Simulation summary

## Ba2Nb5O9 (No. 123)
r2SCAN results
average Bader volume per Ba atom: 21.8 Å3
average Bader volume per Nb atom: 12.0 Å3
average Bader volume per O atom: 12.3 Å3

## YSbS (No. 139)
r2SCAN results
average Bader volume per Y atom: 15.5 Å3
average Bader volume per Sb atom: 28.3 Å3
average Bader volume per S atom: 28.1 Å3

## V7Ru6B8 (P6/m)
r2SCAN results
average Bader volume per V atom: 8.5 Å3
average Bader volume per Ru atom: 15.0 Å3
average Bader volume per B atom: 8.0 Å3

## C30H16N4 (P-1)
r²SCAN+rVV10 results
average Bader volume per C atom: 10.0 Å3
average Bader volume per H atom: 6.3 Å3
average Bader volume per N atom: 22.5 Å3

## BiCuSe3 (C2/m)
r²SCAN+rVV10 results
average Bader volume per Bi atom: 27.8 Å3
average Bader volume per Cu atom: 13.3 Å3
average Bader volume per Se atom: 30.2 Å3

## C16H10CrO6S (No. 11)
r²SCAN+rVV10 results
average Bader volume per Cr atom: 7.9 Å3
average Bader volume per H atom: 6.4 Å3
average Bader volume per C atom: 10.3 Å3
average Bader volume per O atom: 18.0 Å3
average Bader volume per S atom: 26.1 Å3

## Ti2AgAl3 (No. 166)
r2SCAN results
average Bader volume per Ti atom: 13.4 Å3
average Bader volume per Ag atom: 26.7 Å3
average Bader volume per Al atom: 14.7 Å3

## Y2InSn (No. 38)
r2SCAN results
average Bader volume per Y atom: 18.7 Å3
average Bader volume per In atom: 35.8 Å3
average Bader volume per Sn atom: 38.4 Å3